DFT results

Task: estimate the r2SCAN result for PdFe6 intermetallic [C2/m].
Answer: mean distance between the iron site and the 12 closest atoms 2.632 Å

Q: What does PBEsol give for MnCoFe2Ni2 intermetallic [P2/m]?
A: The mean distance between the iron site and the 12 closest atoms is 2.458 Å.

Task: estimate the PBEsol result for CrWFe10 intermetallic [Cm].
Answer: mean distance between the iron site and the 12 closest atoms 2.451 Å

Task: estimate the PBEsol result for Co4Pd3Fe2 intermetallic [C2/m].
Answer: mean distance between the iron site and the 12 closest atoms 2.565 Å

Q: What does PBEsol give for Co2Fe4Ni3 [C2/m]?
A: The mean distance between the iron site and the 12 closest atoms is 2.483 Å.